Calculated properties

Q: What does a search for surface states (r2SCAN) give for Cu2CdSiS4 [Pmn21] (face: (1 1 0))?
A: The calculated energy range of the band gap covered by surface states is 0.00 eV, the calculated extent of occupied surface states into the band gap is 0.00 eV and the calculated in-gap extent of unoccupied surface states below the bulk CBM is 0.00 eV.